DFT results

Calculations on In2C3 in C2/m, monoclinic with DFT-PBEsol yield an enthalpy of formation of 0.87 eV atom⁻¹. Calculations on HgZn2SeTe2 in Imm2 with DFT-PBEsol (remark: doubtful: the gap is so narrow that the bands may be inverted) yield an average electron effective mass of 0.03 m_0. With DFT-PBEsol, we obtain for LiIn2NbO6 in R3, rhombohedral (remark: without LO-TO splitting) a maximum zone-center phonon frequency (no LO-TO splitting) of 719 cm-1. Calculations on MoBr6 in P-31m, trigonal (external pressure of 1.5 GPa) with r²SCAN+D3(BJ) yield an atomic volume of 26.9 A^3/atom. Calculations on CsAgCaTe2 in I-4m2, tetragonal with PET-OMat-S+D3(BJ) (machine-learned potential) yield a bulk modulus B0 of 19 GPa. Calculations on Y2SSe2 in Immm, orthorhombic ((100) in-plane biaxial strain of -1.5%) with hybrid DFT (HSE06) yield a calculated band gap of 1.93 eV. With DFT-PBEsol, we obtain for Cd2HgZnTe4 in R3m, rhombohedral a bulk modulus B0 of 43 GPa. When unstrained AlP (F-43m) is measured, the thermal conductivity is 0.9 W/(cm K) (300 K). When unstrained AlP (cubic, F-43m) is measured, the electronic permittivity is 7.4. When unstrained AlP (zincblende, F-43m) is measured, the thermal conductivity is 0.9 W/(cm K) and the thermal conductivity is 90 W/(m K) (298 K). With DFT-PBEsol, we obtain for zinc-blende AlP in F-43m (-3% biaxial strain in the (111) plane) a lowest optical-branch frequency at the BZ center (negative for an imaginary mode) of 453.0 cm-1, a mean clamped-ion dielectric constant of 8.323, an average κL at room temperature of 82.28 W/mK, a lattice thermal conductivity perpendicular to the c axis at room temperature of 81.52 W/mK, a c-axis component of the lattice thermal conductivity tensor at room temperature of 83.81 W/mK and a mean κ_lat of the monoisotopic crystal at room temperature of 82.28 W/mK. With AM05, we obtain for Ti4NbV3Si4 in I-42m, tetragonal an electronic DOS in a window of about ±0.4 eV centered on the Fermi energy of 0.621 states/eV per atom. With rev-vdW-DF2+U, we obtain for Sr2Pd3 in Immm an electronic DOS in a window of about ±0.2 eV centered on the Fermi energy of 0.358 states/eV per atom. With SevenNet-0 (machine-learned potential), we obtain for Ba4Cd4SiGe3 in I4mm a C44 of 11.71 GPa, a Hill-averaged Poisson ratio of 0.340, a polycrystalline P-wave velocity of 2.632 km/s, a polycrystalline transverse sound velocity of 1.296 km/s and a θD^el of 139.8 K. With DFT (r2SCAN), we obtain for HfZr2N in C2, monoclinic (uniaxially strained by +0.5% along [100]) a longest Hf–X distance (X = first-shell neighbor) of 2.242 Å and a mean strain normal to the load axis of -0.148 %. With DFT-PBEsol, we obtain for NaLaSSe in R3m, rhombohedral (remark: without LO-TO splitting) a maximum zone-center phonon frequency (no LO-TO splitting) of 218 cm-1. With hybrid DFT (HSE06), we obtain for BaCuAs2 in Cmcm, orthorhombic a lowest optical-branch frequency at the BZ center (negative for an imaginary mode) of 66.30 cm-1. With hybrid DFT (HSE06), we obtain for BaO2 (barium peroxide) in Cmcm, orthorhombic (uniaxially strained by -1.2% along [010]) a calculated minimum direct band gap of 4.437 eV. With PBEsol+D3(BJ), we obtain for K2LaBiS4 in P2/m an atomic volume of 26.1 A^3/atom. With PET-OMat-S+D3(BJ) (machine-learned potential), we obtain for AlInS3 in Cc, monoclinic a highest zone-center phonon frequency of the computed cell of 496.8 cm-1 and a ΔH_mix relative to In2S3 (I41md) and Al2S3 (I41md) of -7.371 meV/atom. Calculations on Cu10SnGe in C2/m, monoclinic (external pressure of 1.5 GPa) with DFT (r2SCAN) (remark: without LO-TO splitting) yield a maximum zone-center phonon frequency (no LO-TO splitting) of 245 cm-1. Calculations on CaMg3H4N4 in P2, monoclinic with DFT-PBEsol yield a lowest optical-branch frequency at the BZ center (negative for an imaginary mode) of 177.6 cm-1. With r²SCAN+rVV10, we obtain for Ta2CoAl3 in R-3m, rhombohedral (external pressure of 5 GPa) an electronic DOS in a window of about ±0.2 eV centered on the Fermi energy of 0.730 states/eV per atom. Calculations on Pt8NiAg in P2/m, monoclinic with optPBE-vdW yield an enthalpy of formation of 0.01 eV atom⁻¹. Calculations on TiNbRu3Ga in Amm2, orthorhombic with MACE-MPA-0 (machine-learned potential) (remark: without LO-TO splitting) yield a maximum zone-center phonon frequency (no LO-TO splitting) of 269 cm-1. With DFT-PBEsol, we obtain for EuAgSeF in P4/nmm (+2% uniaxial strain along [110]) a lowest optical-branch frequency at the BZ center (negative for an imaginary mode) of 48.02 cm-1. With DFT (LDA), we obtain for CdAlGaSe3Te in P1, triclinic ((100) in-plane biaxial strain of +3%) a strain energy of 10.45 meV/atom and a mean biaxial stress (tension positive) of 2.045 GPa. With MACE-MPA-0+D3(BJ) (machine-learned potential), we obtain for YBiO2I2 in P4mm (+3% biaxial strain in the (001) plane) a lowest optical-branch frequency at the BZ center (negative for an imaginary mode) of 26.94 cm-1. With DFT-PBEsol, we obtain for zircon-type yttrium orthovanadate an enthalpy of formation of -3.13 eV atom⁻¹. With DFT (r2SCAN), we obtain for Mg2CdZnS4 in P-42m, tetragonal a ρ of 3.272 g cm⁻³, an avg. NN distance rNN of 2.403 Å, a lattice parameter a of 5.663 Å, a c of 5.612 Å, a mean interatomic distance between magnesium and its 4 nearest neighbouring atoms of 2.447 Å and a mean interatomic distance between cadmium and its 4 nearest neighbouring atoms of 2.532 Å. Calculations on BaYPt2 in P4/mmm, tetragonal (constrained to the CaYPt2 lattice) with optB88-vdW yield an electronic DOS in a window of about ±0.2 eV centered on the Fermi energy of 0.388 states/eV per atom and a mean Fermi velocity ⟨vF⟩ of 6.484 10⁵ m/s. Calculations on Sb2SSeTe in P21/m, monoclinic with rVV10 yield a lowest optical-branch frequency at the BZ center (negative for an imaginary mode) of 28.56 cm-1. With HISS, we obtain for Y4PNS2 in P2/m an atomic volume of 19.7 A^3/atom. Calculations on V2AlZn5 in C222, orthorhombic with DFT (r2SCAN) yield an electronic DOS in a window of about ±0.4 eV centered on the Fermi energy of 0.372 states/eV per atom, a spin polarization near the Fermi level of -69.43 %, a highest zone-center phonon frequency of the computed cell of 293.8 cm-1 and a maximum local spin moment of 2.195 μB. With PET-MAD-S 1.6 (machine-learned potential), we obtain for Fr2Rb6TeSe3 in Fmm2 an enthalpy of formation of -1.22 eV atom⁻¹.